{"formula": "trigonal In3Sb2 (10-10)", "sg": "P-3m1", "case": "17.0 Å thick film", "xc": "r²SCAN", "remark": "doubtful", "work function [eV]": 4.17}
{"formula": "Ta4B3Sn", "sg": "P63/mmc", "case": "neutral Sn-on-Ta antisite (6-fold site), 48-atom cell", "xc": "r2SCAN+SOC", "density of states within about 0.4 eV of the Fermi level [states/eV per atom]": 0.253}
{"formula": "rhombohedral BeHgZn2S4 (11-20)", "sg": "R3m", "case": "9.4 Å thick film", "xc": "GGA-PBEsol", "surface energy [J/m2]": 0.31}
{"formula": "tetragonal SnC5Si2", "sg": "I-4", "xc": "DFT-LDA", "formation energy [eV/atom]": 0.51}